Calculated properties

Cs2Cu2HfSe4 (space group P1, triclinic) / PBEsol / energy relative to the C222 order with 100% unlike pairs: 107.2 meV/atom